compound	symmetry	system	functional	remark	mean electron mass [electron masses]
scheelite-type YVO4	I41/a	-4.5% uniaxial strain along [001]	DFT (PBEsol)	doubtful	3.11